Simulation summary

AuGa in Pnma was studied in r2SCAN+rVV10, where its density of states within about 0.4 eV of the Fermi level equals 0.256 states/eV per atom.
Within BEEF-vdW, a neutral Se vacancy (next to 4 Pd) in Pd5CuSe8 in I-4m2 (28-atom cell) is found to have a density of states within about 0.4 eV of the Fermi level of 0.524 states/eV per atom.